{"formula": "gas-phase reaction Al(C2H5)Cl2 + HCl → AlCl3 + C2H6", "xc": "ωB97X-D3(BJ)", "ΔS of reaction at 1 bar and 298 K [J/(mol K)]": -12.4, "ΔZPVE from reactants to products [kJ mol⁻¹]": 12.3}
{"formula": "gas-phase insertion reaction of SiF2 with SiH2I2 giving SiH2ISiF2I", "xc": "ωB97M-V//ωB97X-D3(BJ)", "Eckart tunneling correction factor for the highest transition state at 100 °C": 1, "Eckart tunneling correction factor for the highest transition state at 200 °C": 1, "Eckart tunneling correction factor for the highest transition state at 300 °C": 1, "Eckart tunneling correction factor for the highest transition state at 400 °C": 1}